Computed values

Within HSE06, V6O11F (Pm) is found to have a sizes of the largest moments within atomic spheres (V) of 1.41 μB.